Compound & Space group & System & measured & Functional & Remark & Result \\
\hline
In2AlAs3 & P3m1 & -3.6% uniaxial strain along [11-20] & - & B3LYP & - & theoretical smallest direct gap 1.124 eV \\
LaYSc2O6 & Cm & - & - & DFT-LDA & - & hole mass (harmonic mean over directions) 1.786 m_e \\
Hf2I3Br3 & Pm & - & - & PBE+D3(BJ) & doubtful & density of states within about 0.2 eV of the Fermi level 0.370 states/eV per atom \\
TaWS4 (tantalum tungsten sulfide) & - & two-dimensional crystal, +1.5% in-plane uniaxial strain perpendicular to the shortest lattice vector & - & DFT (PBE) & - & density of states within about 0.2 eV of the Fermi level 0.400 states/eV per atom; energy relative to the unstrained cell 2.584 meV/atom; uniaxial stress, positive in tension 1.848 N/m \\
FeCrGe (iron chromium germanide) & P63/mmc, hexagonal & - & - & DFT (PBEsol) & - & volume 12 Å³ per atom \\
ordered PdSe0.75S1.25 & R3, rhombohedral & under biaxial strain of -1.6% in the (0001) plane & - & DFT (PBE) & - & theoretical band gap 0.0 eV \\
GaAl3PAs3 & Cm & +1.6% uniaxial strain along [010] & - & DFT (PBE) & - & lattice constant a 13.29 Å; lattice constant b 4.082 Å; lattice constant c 6.916 Å; density 3.657 g/cm³; mean distance to the nearest neighbour 2.438 Å; shortest distance from P to its first shell of neighbours 2.393 Å \\
SbGaS2Te & Imm2, orthorhombic & under an applied pressure of 3 GPa & - & DFT (PBEsol) & - & volume 26 Å³ per atom \\
anti-K2NiF4-type Sr4Sb2O & - & - & - & SevenNet-l3i5+D3(BJ) (machine-learned potential) & - & bulk modulus 43 GPa \\
Nb2CGa MAX phase & P63/mmc & - & density 7.73 g/cm³, a = 3.13 Å (H phase (Cr2AlC type)) & r2SCAN meta-GGA & - & density 7.690 g/cm³; mean distance to the nearest neighbour 2.345 Å; lattice constant a 3.138 Å; lattice constant c 13.55 Å; mean distance from the Ga site to its 12 nearest neighbours 2.980 Å \\
Mg3FeF8 (magnesium iron fluoride) & Cmmm, orthorhombic & - & - & DFT (PBEsol) & - & theoretical band gap 0.2 eV \\
ordered Ge0.125Si0.875 & Cm, monoclinic & using the SnSi7 cell parameters & - & DFT (PBEsol) & - & mean distance to the nearest neighbour 2.399 Å; mean distance from the Ge site to its 4 nearest neighbours 2.438 Å \\